compound & symmetry & theory & result \\
\hline
ScRuAl4 & Pmma & r2SCAN & partial DOS of Sc 3d states at E_F per eV and Sc atom 0.44; partial DOS of Ru 4d states at E_F per eV and Ru atom 0.43; partial DOS of Al 3p states at E_F per eV and Al atom 0.21 \\
Y₃Rh & Pnma & r2SCAN & partial DOS of Y 4d states at E_F per eV and Y atom 0.95; partial DOS of Rh 4d states at E_F per eV and Rh atom 0.24 \\